Compound & Symmetry & Theory & Surface energy [J/m2] \\
\hline
YMoC₂(101) slab & Pnma, No. 62 & r²SCAN & 1.64 \\
SiAs₄S₈(100) slab & F4̄3m, No. 216 & r2SCAN+rVV10 & 0.26 \\